Computed values

[r2SCAN] amorphous InGaZnO4 of low density (5.24 g/cm³), Ga atom (bonded to 4 O; 3.65 Å from the defect) at interstitial H (charge -1; as H on metal; nearest metals Zn at 1.7 Å, Zn at 1.8 Å, Zn at 3.5 Å, Ga at 3.6 Å and In at 3.7 Å) (remark: not checked against measurements; a learned potential made the glass; usually not the lowest form at this charge; includes a lasting rearrangement of the glass; without the cell's charged background, about 0.2 eV higher per unit of positive charge; with the core hole its sign may differ): initial-state Ga 1s binding-energy shift (relative to its element's mean in the defect-free film) = -0.10 eV, initial-state Ga 1s binding-energy shift (relative to the same atom without the defect) = -0.16 eV